Calculated properties

DFT-PBEsol predicts that Mn3Mg3Se4Te2 (P3m1) (remark: not the ground state) has an average volume per atom of 27.3 Å³/atom.